First-principles data

Crystal & Symmetry & System & Theory & Result \\
\hline
tetragonal Ca2 Cl2 O2 Zn1 & #139 & - & MACE-MPA-0 (machine-learned potential) & minimum optical phonon frequency ω$_{min}$ at the Γ point (imaginary modes negative) 76.93 cm⁻¹ \\
orthorhombic Au1 In3 Ni2 & #66 & at 5 GPa & DFT (PBEsol) & density of electronic states g(E) within roughly 0.4 eV on either side of the Fermi level 0.428 states/eV per atom \\
orthorhombic S8 Sn1 Zr3 & #44 & - & r2SCAN+D3(BJ)-ATM & formation energy per atom -1.30 eV atom⁻¹ \\
tetragonal Co1 Cu1 Nb2 & #123 & - & AM05 & density of electronic states g(E) within roughly 0.2 eV on either side of the Fermi level 0.917 states/eV per atom; ⟨v$_F$⟩ 3.202 10⁵ m/s; spin polarisation of the electronic states near the Fermi level 5.44 %; largest on-site spin moment 1.243 Bohr magnetons \\
monoclinic Ge1 O7 Si1 Y2 & #8 & +1.5% uniaxial strain along [001] & DFT (PBE) & effective mass of electrons 0.49 m0 \\
orthorhombic N5 Sc4 Y1 & #71 & +1.5% biaxial strain in the (001) plane & DFT (PBE) & a-axis length 3.292 Å; b-axis lattice constant 4.680 Å; unit-cell parameter c 16.15 Å; mass density 4.522 g cm⁻³; mean nearest-neighbour distance 2.273 Å; minimum first-shell distance around N 2.249 Å \\
monoclinic Cr1 F8 Rb2 V1 & #13 & - & r2SCAN meta-GGA & largest on-site spin moment 2.880 Bohr magnetons \\
orthorhombic Pt2 Si3 V1 & #26 & - & PET-OMat-S (machine-learned potential) & cell volume per atom 14.5 A^3/atom \\